Calculated properties

gadolinium cuprate (I4/mmm, #139)
functional: PBEsol
maximum local spin moment: 6.897 μ_B

AuRuC$_2$O$_6$ (R-3, #148)
functional: LDA
remark: doubtful
maximum local spin moment: 0.610 μ_B

Ti3Co3Ge2Si (P-62m), -1% biaxial strain in the (0001) plane
functional: PBEsol
maximum local spin moment: 0.000 μ_B
total energy per atom referenced to zero strain: 2.370 meV per atom
direction-averaged in-plane stress σ$_{ip}$ (positive for tension): -2.869 GPa

MnFeIn$_4$O$_8$ (F-43m, #216)
functional: AM05
remark: not the ground state
maximum local spin moment: 3.934 μ_B

EuZrSe3 (Pnma)
functional: PBE+U
maximum local spin moment: 6.730 μ_B

MgZnV2F10 (C2)
functional: LAK
maximum local spin moment: 1.854 μ_B

NaMnH$_3$ (Pm-3m, #221)
functional: LDA (VWN)
remark: not the ground state
maximum local spin moment: 3.644 μ_B

cubic gadolinia
functional: PBEsol
maximum local spin moment: 6.786 μ_B

cadmium chromium selenide spinel, -1% uniaxial strain along [111]
functional: r2SCAN
maximum local spin moment: 3.173 μ_B

TiVO$_4$, freestanding sheet, +1.6% biaxial strain in its plane
functional: LDA+U
remark: doubtful: the cells may be in different spin or electronic states, so their differences needn't come from the stated change
maximum local spin moment: 1.097 μ_B

MnZrO$_3$ (R3c, #161)
functional: r2SCAN
maximum local spin moment: 4.500 μ_B

NiClI, freestanding sheet, +2.4% biaxial strain in its plane
functional: rSCAN
remark: doubtful
maximum local spin moment: 1.485 μ_B

CdMnSeTe (I-4m2, #119)
functional: PBE
remark: not the ground state
maximum local spin moment: 4.289 μ_B

CaFe$_2$Ta$_2$O$_9$ (Cmc2$_1$, #36)
functional: PBE+U
maximum local spin moment: 4.220 μ_B

Sr2RuSnO6 (I4/m), at 10 GPa
functional: HSEsol
maximum local spin moment: 1.162 μ_B

MoMnPb$_2$Sn$_2$ (C222, #21)
functional: PBE
maximum local spin moment: 3.230 μ_B

Sr$_2$MnSi$_2$O$_8$ (P4bm, #100)
functional: r2SCAN
maximum local spin moment: 2.670 μ_B

BaSrFeF$_6$ (Aea2, #41)
functional: r2SCAN
maximum local spin moment: 3.720 μ_B

NiSnO3 (R3c)
functional: r2SCAN
maximum local spin moment: 1.623 μ_B

Ti$_2$Mn$_6$B$_5$ (R-3m, #166)
functional: PBE
maximum local spin moment: 0.000 μ_B

Rb$_4$MnNi$_2$O$_6$ (C2/m, #12)
functional: PBE+U
maximum local spin moment: 3.780 μ_B

Li$_{12}$Mg$_{16}$Eu (I-43m, #217)
functional: PBE+U
maximum local spin moment: 6.810 μ_B

As$_2$FeAlO$_6$ (R3m, #160)
functional: LDA
maximum local spin moment: 3.651 μ_B

Y$_6$CoBr$_{10}$ (P-1, #2), -3% uniaxial strain along [100], other dimensions held
functional: PBE
maximum local spin moment: 0.148 μ_B